TaNiB₂ (100) in Pnma, #62 (spin polarization neglected) was studied in r2SCAN meta-GGA, where its surface energy equals 3.2 J/m2.
ferroelectric LiTaO₃ (011̄5) in R3c, #161 was studied in r2SCAN meta-GGA, where its surface energy equals 1.4 J/m2.
Within r2SCAN meta-GGA, PrCu₂Si₂ (103) in I4/mmm, #139 is found to have a surface energy of 1.3 J/m2.
WNiP₂ (101̄3) in P6₃/mmc, #194 (spin polarization neglected) was studied in r2SCAN meta-GGA, where its surface energy equals 1.6 J/m2.
weberite-type La₃TaO₇ (110) was studied in r2SCAN meta-GGA, where its surface energy equals 1.0 J/m2.
WNiB₂ (101) in Pnma, #62 (spin polarization neglected) was studied in r2SCAN meta-GGA, where its surface energy equals 2.9 J/m2.
The (11-20) surface of LaCuCd in P-62m was studied in DFT (PBEsol), where its surface energy equals 1.1 J/m2.
ScCuCd (303̄1) in P6̄2m, #189 was studied in DFT (PBEsol), where its surface energy equals 1.4 J/m2.